DFT results

crystal  theory  remark  rate per path of hopping on the terrace (25 °C) [s⁻¹]  rate per path of hopping on the terrace (100 °C) [s⁻¹]  rate per path of hopping on the terrace (250 °C) [s⁻¹]  rate per path of hopping on the terrace (400 °C) [s⁻¹]
isolated Ti adatom at the A step of stepped Rh(111) (square microfacet)  transition-state theory on PBEsol  the same calculation in r2SCAN+rVV10 missed its lab check on barriers  1.7e+07  2e+08  3.1e+09  1.5e+10